First-principles data

| Crystal | Symmetry | Case | Functional | Remark | Result |
|---|---|---|---|---|---|
| O4TiV | No. 119 | on the lattice of TiNbO4 | LDA | - | calculated VBM–CBM gap 0.0 eV |
| V2PdCu | P4/mmm | - | PBEsol | without LO-TO splitting | top zone-centre optical mode 264 cm-1 |
| MnSn3Sr | No. 221 | - | r2SCAN | not the ground state | formation energy per atom -0.1 eV atom⁻¹ |
| Cl2F6Ru | No. 148 | - | OFR2 | doubtful: the average over energy may be far from the value at the Fermi level itself, and can even change the other way | density of states within about 0.2 eV of the Fermi energy 0.718 states/eV per atom |